First-principles data

DFT-PBEsol gives Sn2GeC (space group P-4m2) a N(E) within ~0.4 eV of E_F of 0.205 states/eV per atom and a mixing energy relative to SnC and SnGe in the F-43m structure of 241.5 meV/atom.

mBJ predicts that ZnCdGeSiO6 (space group Pc) has a conduction-band effective mass of 0.35 m₀.

MACE-MPA-0 (machine-learned potential) gives ScHfCo2In (space group Cmmm) a Hill shear modulus of 42.66 GPa, a modulus of elasticity (Hill average) of 112.9 GPa and a max. Γ phonon freq. (computed cell) of 205.6 cm-1.

In experiments on ZnS (P63mc), the band gap is 3.85 eV (4H). HSE06@PBE predicts that 4H-zinc monosulfide has a calculated E_gap of 3.4 eV.

TPSS predicts that a free-standing 2D crystal of BiSbSe2Te (space group R-3m) (1 monolayer) (remark: doubtful: it includes the strain energy of another functional's geometry) has a ΔE_f of -0.3 eV atom⁻¹.

DFT-PBEsol predicts that the ordered Ga0.5Al0.5N (11-20) surface (space group P3m1) (film thickness 6.3 Å) has a calculated E_gap of 2.2 eV.

DFT (LDA) predicts that a neutral arsenic-on-indium antisite defect in ordered InSb0.75As0.25 (space group P-43m) (32-atom simulation cell) has a highest spin moment of any atom of 0.000 μB.

DFT-PBE gives the AgAlSeTe (010) surface (space group Cc) (film thickness 8.8 Å) a mean distance to the closest neighbouring atom of 2.536 angstrom, a slab thickness between the outermost nuclei of 7.791 angstrom and a smallest interatomic separation of 2.412 angstrom.